First-principles data

Crystal; Symmetry; Case; Theory; Remark; Result
Hf on Si's site near the interface of monoclinic HfO2(001) on amorphous SiO2; -; 1.6 Å into the amorphous SiO2 from interface 2, at a site bonded to 4 O, Fermi level at the VBM of monoclinic HfO2, against hcp Hf and Si; HISS; "one site in one model; includes a wider rearrangement of the stack; not converged with the cell's size; a hybrid's energy for a metal is a doubtful reference; not checked against measurements"; E^f (q = -2) 12.96 eV
a regular Si-O bond near the interface of Si4O5N2 on Si(001); -; 1.4 Å into the amorphous Si4O5N2 from interface 1, total charge 0, reaction: among the atoms of Si-O + H2, a step that breaks H-H and forms Si-H and O-H; r2SCAN+rVV10 + transition-state theory with a kT/h prefactor; "one path at one site in one model; a more direct path may be much lower; the products have a lower arrangement; not checked against measurements"; "decadic logarithm of the ZPVE-corrected rate constant of the reverse reaction in s⁻¹ at 125 °C 0.1; decadic logarithm of the ZPVE-corrected rate constant of the reverse reaction in s⁻¹ at 400 °C 5.5"
reconstructed, unterminated β-Si3N4(0001) slab; -; one impact of a neutral 35 eV Ar atom, incidence angle 0° from the normal, aimed 0.1 Å from the highest Si, line passing an Si (0.6 Å below the top) at 0.10 Å and an N (at the top) at 1.66 Å, 0 K; r2SCAN molecular dynamics; "not checked against measurements; one trajectory, not a mean"; "number of original slab bonds still broken between the remaining atoms after relaxation 2; number of bonds formed anew between the slab's remaining atoms, relaxed structure 0.00"
the reaction Al(CH3)2Cl* → Al(CH3)2* + Cl* on Al-terminated θ-CuAl2(001) precovered with 2.2 hfac per nm²; -; 1.83 nm² cell, hfac: hexafluoroacetylacetonate; harmonic transition-state theory on RPBE//rev-vdW-DF2; "the layer rearranges into a lower form than its reference; the layer has a lower arrangement that the search missed; the surface itself rearranges; counts from the reactant's rearranged layer; the top may be too high, as its layer is in a higher form than the reactant's; the search may have missed a lower arrangement of the layer; may be too fast, as any rise to the separated fragments isn't counted; the reactant is unbound in this method, so this means little"; "log10(kf/s⁻¹) at 200 °C 4.4; log10(kf/s⁻¹) at 300 °C 5.9; log10(kf/s⁻¹) at 400 °C 6.9"
clean GaAs(110) slab; -; "C atom (in C4H10Ga; bonded to 3 H and C; one of 2 alike) of reacted GaEt3 (split into C4H10Ga (on As) and C2H5 (on Ga)), adsorbed at a surface density of 0.74 × 10¹⁴ per cm²"; PBEsol ΔSCF on r2SCAN+rVV10 geometries; "not checked against measurements; other products may be lower"; C 1s BE shift from TEGa vapor (reference atom: C bonded to 3 H and C) -0.92 eV
reaction Rh(acac)(cod)* → Rh(acac)* + cod* on Rh(211) precovered with 7.3 CO per nm²; -; 1.78 nm² cell, acac: acetylacetonate, cod: 1,5-cyclooctadiene; r2SCAN+rVV10//rev-vdW-DF2; "the same calculation in rev-vdW-DF2 missed its lab check on clean surfaces' barriers; DFT didn't follow the whole path; the slab's lower magnetic state isn't used"; "barrier height from the adsorbed reactant to the transition state 2.70 eV; ETS − E(gas-phase reactant) 0.03 eV"
Ge(111), with one Cl on each top Ge atom; -; band of the Ge-Cl stretch of Cl bonded to Ge (9 modes per cell), 1.2 nm² cell; r2SCAN+rVV10; -; "average bond length for the stretching mode 2.156 Å; Cartesian interatomic force constant along the bond 13.4 eV/Å²"
amorphous In-Ga oxide (In:Ga = 3:1); -; "In atom (neighbours O at 2.12, 2.19, 2.21, 2.22 and 2.41 Å; H at 1.85 Å; nearest metal In at 3.03 Å; 1.85 Å from the defect) at an O vacancy holding one H (charge -1; as H on metal; the missing O was bonded to 3 In and 1 Ga; nearest metals In at 2.1 Å, In at 2.2 Å, Ga at 2.5 Å, In at 2.7 Å and In at 3.6 Å)"; DFT-r2SCAN; "such values missed their lab check, which had only other elements; a learned potential made the glass; it may ionize in a larger cell; metals trap two of the electrons, and in HSE06 such forms are almost never as stable as charge +1"; "¹¹⁵In nuclear quadrupole coupling constant (C_Q) -77 MHz; asymmetry ηQ of the quadrupole coupling tensor 0.49"
initially unpassivated iridium (100) surface with iodine adsorbed to an areal density of 6.8 atoms/nm²; -; 1.18 nm² surface cell; r2SCAN+rVV10; this method missed its lab check on level shifts; "electron work function 4.60 eV; work function shift with respect to the unmodified surface -1.13 eV"
polar Pca2₁ phase of HfO2 with 6.25 cat.% Nd and compensating vacancies on 1.56% of O sites; -; epitaxially strained to the (111) plane of the polar phase at -2% biaxial strain, in its own lowest-energy orientation, single Hf30Nd2O63 SQS; DFT-PBEsol; "not checked against measurements; 4f levels left out"; theoretical energy gap (counting any defect levels) 3.7 eV
zinc blende Zn0.67Mg0.33O with In on 8.33% of the cation sites and compensating vacancies on 4.17% of the cation sites; -; stress-free, one quasi-random Zn26Mg16In4O48 cell; HSE06 on r2SCAN+rVV10 geometries; not checked against measurements; "ΔE_VBM with respect to the wurtzite phase (aligned at anion sites) 0.19 eV; ΔEc relative to wurtzite (anion-aligned) -0.20 eV"
cubic In2O3; -; Zr(In)–V(In), charge -1, spin 1/2, on the In site with 6 O at a mean 2.18 Å and the In site with 6 O at a mean 2.19 Å, about C1 symmetry, nucleus: O with 4 In at 2.16 to 2.22 Å, 2.66 Å from the atom with the most spin; r2SCAN on HSE06 geometries; "this charge is never the stable one; the sign means little, as η is near 1"; nuclear quadrupole coupling constant of ¹⁷O -1.46 MHz
reaction Ru(cymene)(tmm)* → Ru(cyclo[C(C(CH3)2)CHCHC(CH3)CHCH])(tmm)* + H* on Ru(0001) precovered with 7.5 O per nm²; -; 1.59 nm² cell, cymene: p-cymene, tmm: trimethylenemethane; harmonic transition-state theory on r2SCAN+rVV10//rev-vdW-DF2; "the same calculation in rev-vdW-DF2 missed its lab check on clean surfaces' barriers; the barrier may be too high, as the path starts above the reactants' lowest state; any barrier to entering the layer is left out; may be too fast, as any rise to the separated fragments isn't counted"; common logarithm of the reaction probability per surface collision from the gas phase at 300 °C, layer blocking not included 0.0
bilayer of GaSe-type GaInS2 (S-In-Ga-S from the bottom) on SnSe2 sliding from AbC AbbA to AbC BccB stacking; -; stacking listed bottom to top, anions in uppercase, layers strained to a common in-plane lattice constant; DFT (LDA); not checked against measurements; "lattice parameter 3.712 Å; Δ(V_vac,top − V_vac,bottom) 8.9 mV; switchable vertical polarization in 2D (half the absolute difference in areal dipole density between the two states) 0.040 pC/m; sliding barrier out of AbC AbbA stacking 19.82 meV per unit cell; activation energy for interlayer sliding per unit area from AbC AbbA stacking 1.661 meV Å⁻²; sliding barrier per unit cell out of AbC BccB stacking 14.26 meV per unit cell"
calcium and niobium co-doped GaN, hexagonal BN-like polymorph with planarity enforced, 16.7% and 8.33% of cation sites respectively; -; fully relaxed, single Ga36Ca8Nb4N48 SQS; r2SCAN+rVV10; -; "average effective coordination number of Ga 3.8; average first-shell bond length of Ga 1.982 Å; average effective coordination number of Ca 4.8; average first-shell bond length of Ca 2.278 Å; average effective coordination number of Nb 4.0; average first-shell bond length of Nb 1.997 Å"
substitutional NO on the S site in freestanding single-layer 1T-SnS2; -; -; rev-vdW-DF2; a further charge may be stable; thermodynamically stable charge state with the Fermi level at mid-gap 0.00 e
initially bare Nb(110), after adsorbing 1.1 F per nm²; -; removal of one surface atom as Nb(g), 0.92 nm² cell; RPBE//r2SCAN+rVV10; "not checked against measurements; an upper bound"; minimum removal energy over the sites sampled, any ligands coming from the surface 7.31 eV
W at the coincidence boundary between Rh (111) and TiN (001); -; area per solute 1.00 nm², supercell with 16:11 surface cells, rotation angle 4.3°, in-plane strains in TiN of 2.4% and -0.8%; DFT-PBEsol; "the same calculation in r2SCAN missed its lab check; an idealized interface, with no sites tried inside the TiN"; Rice-Wang change in cleavage work per impurity atom (negative when embrittling), impurity left on the TiN side of the cleaved interface 6.74 eV
oxygen vacancy in amorphous In–Mg–Zn–O (In:Mg:Zn = 3:1:2); -; site average, EF at the conduction-band edge, referenced to ½O2; DD-PBE0; "a learned potential made the glass; not checked against measurements; some of its traps are shallow in r2SCAN, and may ionise in a larger cell"; defect formation energy E^f[X^q] for q = 0 3.23 eV
W2C; P-31m; Nb dissolved, rich limits from the elemental reference phases or the onset of spontaneous vacancy formation, neglecting secondary compound phases; DFT-r2SCAN; this method missed its lab check; "activation energy for W-vacancy-mediated diffusion at equilibrium under W-rich conditions, referenced to the most stable site 4.44 eV; equilibrium activation energy for diffusion by the W vacancy mechanism, relative to its most stable site (C-rich limit) 4.40 eV"
a bilayer of GaSe-type Ga2SeTe (Se-Ga-Ga-Te from the bottom) on GaSe-type Ga2SeTe (Te-Ga-Ga-Se from the bottom) sliding from AbbA BccB to AbbA CaaC stacking; -; sites lettered from the bottom, anions in capitals; DFT (LDA); not checked against measurements; "single-layer 2D elastic constant C11 71.2 N/m; single-layer 2D elastic constant C12 16.0 N/m"
Si(100)-2×1 fully covered by F-Si-Si-F dimers; -; one impact of a neutral 50 eV Ar atom, impinging normally, impact parameters 1.28 Å (F, 1.5 Å above the top) and 1.26 Å (Si, at the top), slab 0 K; PBEsol on r2SCAN geometries; "not checked against measurements; not converged with the k-mesh; one trajectory, not a mean"; reaction energy for initial slab + free projectile → relaxed slab + outgoing species at rest 8.66 eV
ALD surface step MoBr4* + H* → MoBr3* + HBr* on Mo(110) with 10.7 nm⁻² of preadsorbed H; -; surface cell area 1.12 nm²; optB88-vdW//rev-vdW-DF2; "the same calculation in rev-vdW-DF2 missed its lab check on clean surfaces' barriers; it may split as it lands; the barrier may be too high, as the path starts above the reactants' lowest state; no saddle, and the path may rise further"; peak energy of the proposed reaction pathway with respect to the separately adsorbed reactants 3.22 eV
ordered Hf0.5Zr0.5O2; Cmmm; Li(Hf); DFT-r2SCAN; this charge state isn't settled; Li site-projected magnetic moment inside the PAW augmentation sphere, defect charge 0 0.00 μ_B
w-AlN; -; Hf(Al)–O(N), charge -2, atom: O with 3 Al at 1.78 to 1.99 Å, 1 Hf at 2.09 Å and 1 N at 2.31 Å, part of the defect; r2SCAN ΔSCF; such values missed their lab check; "O 1s XPS chemical shift vs. O on the N site (q = +1) -4.32 eV; O 1s initial-state CLS vs. O_N (q = +1) -4.17 eV; final-state contribution to the O 1s core-level shift relative to O on the N site in charge state +1 -0.15 eV"
aqueous [In(C3H4N2)3(H2O)3]³⁺ ion; -; "octahedral, singlet, ligand bound by 3 ring N, protonated at ring N ×3; ligand, in any protonation state: imidazole"; B3LYP-D4/C-PCM with 12 explicit outer waters; -; "mean coordination bond length ⟨In–N(ring)⟩ 2.217 Å; d_avg(In–OH₂) 2.225 Å; number of hydrogen bonds donated to outer-sphere water molecules 8; nHB accepted from outer-shell waters 0.00"
2H-WSe2; P63/mmc; O(Se)–Ta(W), 2H polytype, at the measured lattice, charge -1, Cs symmetry, local vibrational mode: the 3rd highest of 4; DFT-PBEsol; -; ω_harm 478 cm^-1
bare monoclinic HfO2(-111); -; recoil ejection of Hf from the surface, kick 25° from the outward normal at a random open azimuth to the Hf atom, which has 6 Hf-O bonds to the surface and lies 0.91 Å below the highest atom, 1.31 nm² cell at 0 K; DFT-r2SCAN; not checked against measurements; single-point removal energy of neutral Hf with no geometry optimization 24.62 eV
a-Ga-Zn-O (cation ratio Ga:Zn = 1:1); -; "Zn atom (with a share of the trapped electrons; neighbours O at 1.85 and 2.36 Å; nearest metal Ga at 2.39 Å; 1.89 Å from the defect) at an O vacancy (charge 0; the missing O was bonded to 2 Ga and 1 Zn; nearest metals Ga at 1.7 Å, Zn at 1.9 Å, Ga at 2.9 Å, Ga at 3.0 Å and Ga at 3.6 Å)"; DFT-r2SCAN; "a learned potential made the glass; includes a lasting rearrangement of the glass"; change in atomic-sphere s occupancy Δns (same atom, with the defect minus without) 0.16
gaseous IrMeF; -; name: fluoro(methyl)iridium; binary-encounter-Bethe (BEB) theory on G0W0 levels//ωB97X-D3(BJ); "not checked against measurements; a ground state's spin is unsure"; "total electron-impact ionization cross section at 10 eV 0.182 Å²; total electron-impact ionization cross section at 12 eV 0.893 Å²; total electron-impact ionization cross section at 15 eV 2.14 Å²; total electron-impact ionization cross section at 20 eV 4.52 Å²; total electron-impact ionization cross section at 30 eV 7.77 Å²; total electron-impact ionization cross section at 50 eV 10.4 Å²"
In-Ga-Zn oxide (amorphous, 2:1:3 metal atomic ratio); -; O atom (bonded to 4 Zn at 1.99 to 2.03 Å), melt-quench model no. 6, without defects; LAK on r2SCAN geometries; "such values missed their lab check; a learned potential made the glass"; oxygen-17 quadrupolar coupling C_Q -2.83 MHz
theta-Al2O3; -; Ta(i), at the energy minimum of the migration path; DFT-PBEsol; "a rival form or path lies close; not checked against measurements"; "Ω_rel for q = +2 with EF at the valence-band maximum 22.8 Å^3; relaxation volume of the defect with charge +2, electron chemical potential at the CBM 37.1 Å^3"